According to r2SCAN+rVV10, La2SbP (R-3m) has an imaginary dielectric function ε_2 (interband only) at 3 eV of 10 and an imaginary dielectric function ε_2 (interband only) at 5 eV of 7.8.
According to r2SCAN, Pt2NiIn (I4/mmm) has an imaginary dielectric function ε_2 (interband only) at 3 eV of 11 and an imaginary dielectric function ε_2 (interband only) at 5 eV of 6.3.
According to r2SCAN, CaMgAu2Ga (I-4m2) has an imaginary dielectric function ε_2 (interband only) at 0.5 eV of 103, an imaginary dielectric function ε_2 (interband only) at 0.75 eV of 46, an imaginary dielectric function ε_2 (interband only) at 1 eV of 28, an imaginary dielectric function ε_2 (interband only) at 1.25 eV of 25, an imaginary dielectric function ε_2 (interband only) at 1.5 eV of 23 and an imaginary dielectric function ε_2 (interband only) at 2 eV of 8.8.
According to r2SCAN, rhombohedral Ga4Cu2PdBa (R-3m, rhombohedral) has an imaginary dielectric function ε_2 (interband only) at 0.5 eV of 49, an imaginary dielectric function ε_2 (interband only) at 0.75 eV of 38, an imaginary dielectric function ε_2 (interband only) at 1 eV of 31, an imaginary dielectric function ε_2 (interband only) at 1.25 eV of 17, an imaginary dielectric function ε_2 (interband only) at 1.5 eV of 12 and an imaginary dielectric function ε_2 (interband only) at 2 eV of 15.